Simulation summary

According to HSE06, tetragonal ScHfPt$_6$ in P4/mmm, no. 123 has a calculated band gap of 0.00 eV. At the SG4 level, a (10-10) film of Cs2LaAgI6 (about 7 Å thick) shows a calculated band gap of 2.67 eV. According to HSE06, tetragonal SrAuP in I$\bar{4}$m2, no. 119 has a calculated band gap of 0.00 eV. At the r2SCAN+D3(BJ)-ATM level, the (11-20) surface of VMoN2 in P-6m2 (4.2 Å film) shows a calculated band gap of 0.00 eV. According to r2SCAN, the tetragonal Tl$_2$ZnF$_4$ (100) surface in I4/mmm, no. 139 (8.2 Å thick) has a calculated band gap of 4.36 eV. At the optB86b-vdW level, a freestanding sheet of tetragonal ThNAt in P4/nmm, no. 129 (1 layer thick) shows a calculated band gap of 2.66 eV. According to TM, triclinic Ta$_2$Nb$_2$As$_3$P$_5$ in P1, no. 1 has a calculated band gap of 0.00 eV. At the HSE06 level, ZnCd5S2SeTe3 in Cm shows a calculated band gap of 1.25 eV. At the HSE06 level, the (001) surface of Ca2LaSbO6 in P21/c (8.2 Å film) (remark: doubtful: the cells may differ in a second way, such as a distortion that only some of them made, so their differences needn't come from the stated change) shows a calculated band gap of 4.50 eV. At the HSE06 level, the orthorhombic SnPtO$_4$ (100) surface in Cmmm, no. 65 (9.8 Å thick) shows a calculated band gap of 0.52 eV. At the PBEsol level, the tetragonal NbPt$_3$Al$_2$ (101) surface in P4/mmm, no. 123 (5.5 Å thick) shows a calculated band gap of 0.00 eV. According to HISS+SOC, Ti2Ni2AlBi in I-42d has a calculated band gap of 0.61 eV. According to HSE06, the tetragonal Ca$_6$ZnGa (100) surface in I4/mmm, no. 139 (5.2 Å thick) has a calculated band gap of 0.00 eV. At the HSE06 level, monoclinic AuAg$_3$ in C2/m, no. 12 shows a calculated band gap of 0.00 eV. According to PBEsol, hexagonal VNbCSn in P$\bar{6}$m2, no. 187 has a calculated band gap of 0.00 eV. At the HISS+SOC level, the tetragonal Ti$_2$NbZn$_3$ (110) surface in P4/mmm, no. 123 (6.0 Å thick) shows a calculated band gap of 0.00 eV.